triclinic gallium aluminum oxide GaAlO₃ (P-1, #2), Pb_Al defect, 1 in every 6 substituted by r2SCAN (remark: doubtful: it includes the strain energy of another functional's geometry) → ΔE_sub 7.30 eV
monoclinic barium strontium rhodium germanide BaSrRh₄Ge₄(0 1 0) surface (C2/m, #12), 4.2 Å thick layer by PBEsol → workfunction 3.81 eV
cubic palladium(1 1 1) surface (Fm-3m, #225), 13.4 Å thick layer by RPBE → density of states within about 0.2 eV of the Fermi energy 2.214 states/eV per atom
orthorhombic intermetallic Ta₃WMo₂(0 1 0) surface (Amm2, #38), 4.8 Å thick layer by PBEsol → workfunction 3.96 eV
TiMoN2 (P-3m1) by PBE → lowest q = 0 optical phonon frequency ν_opt (minus sign if imaginary) 221.8 cm⁻¹
trigonal selenium (P3₁21, #152), Sb_Se defect, 1 in every 27 substituted by PBE+D3(BJ) → ΔE_sub 0.01 eV
rhombohedral scandium tantalum carbide ScTaC₂ (R-3m, #166), B_C defect, 1 in every 14 substituted by PBE → density of states within about 0.4 eV of the Fermi energy 0.191 states/eV per atom
triclinic aluminum indium gallium nitride Al₃InGa₂N₆ (P1, #1), Mn_Al defect (site 2 of 3), 1 in every 9 substituted by PET-OMat-S (machine-learned potential) → ΔE_sub 3.38 eV
orthorhombic hafnium titanium silicide HfTiSi₂(0 1 0) surface (Pmc2₁, #26), 10.3 Å thick layer by LDA → density of states within about 0.2 eV of the Fermi energy 0.702 states/eV per atom
monoclinic GeO₄Sn(0 0 1) surface (P2₁/c, #14), 9.8 Å thick layer by SevenNet-0 (machine-learned potential) → surface formation energy 1.08 J m⁻²
C15 NaPt2 (Fd-3m) by PBE (remark: doubtful) → density of states within about 0.4 eV of the Fermi energy 0.419 states/eV per atom
trigonal intermetallic CoAg₂Al₃ (P3m1, #156), Vac_Ag⁰ defect (next to 6 Ag, 3 Al and 3 Co), 24-atom cell, chemical potentials of the pure elements by SevenNet-l3i5 (machine-learned potential) → E_form 0.59 eV
Hf2TiSe3Te3 (Cm) by PBE+D3(BJ) → V/N 25.3 A^3/atom
tetragonal CNZr₂ (P4/mmm, #123), Hf_Zr defect (next to 6 C), 16.7% Hf substitution by PBEsol → density of states within about 0.4 eV of the Fermi energy 0.256 states/eV per atom
rhombohedral cadmium chloride (R-3m, #166), ultrathin sheet, layer count 1 by rev-vdW-DF2 → ΔE_f -1.18 eV/atom
Mg2CdHgTe4 (Cm), (010) surface, 7.0 Å film by HSE06@PBE → calculated lowest direct band-gap energy E_dir 2.309 eV